r²SCAN run on In₅AlAs₃Bi₃ in P3m1, -2% uniaxial strain along [11-20] finished: softest optical mode frequency at q = 0 (negative if unstable) = 18.75 cm-1
r²SCAN+rVV10 run on GaAs in P4/nmm (remark: doubtful: it relaxed to a cell whose proportions differ from the given one's by over 8%) finished: softest optical mode frequency at q = 0 (negative if unstable) = 58.88 cm-1